Calculations on diffusion of interstitial N in Ta₂AlC in P6₃/mmc (top of the 3D migration barrier, 6-fold Ta-coordinated N, host C off-lattice) with r²SCAN yield a shortest nitrogen-tantalum distance of 2.11 angstrom and an off-center displacement of N from the vacancy at the nearest ideal C site of 0.13 angstrom.